| compound | system | method | remark | result |
|---|---|---|---|---|
| (110) surface of silicon with one H atop every top-layer Si atom | etch step (*Si)SiF3 + F(g) → *Si• + SiF4(g) (F• breaking the last Si-Si back bond; once the site has reacted with 2 HF), 1.25 nm² cell | r²SCAN+rVV10 | this method missed its lab check on barriers; no saddle was found; semilocal DFT tends to lower or remove radicals' barriers | activation barrier (from the start of the path) 0.00 eV; overall barrier (largest rise from any state to a later one, desorption included) 0.24 eV |
| SiO2 (amorphous, Si-CH3 coverage 4.1 nm⁻²) | etch step (*O)2Si(CH3)2 + HF(g) + H2O(g) → (*O)SiF(CH3)2 + *OH + H2O(g) (HF breaking the Si-O back bond, with H2O as the proton's relay), at the Si that starts bonded to O at 1.64, O at 1.65, C at 1.84 and C at 1.85 Å, whose 1.65 Å bond breaks, 1.45 nm² cell | HSE06-D3(BJ)//r²SCAN+rVV10 | r2SCAN+rVV10 missed its lab check on barriers; a lower adsorbed state, with the proton already passed, may exist; may include the release of crowding strain; one patch of a glass that a learned potential made; one site of one small amorphous model | activation barrier (from the adsorbed state) 1.43 eV |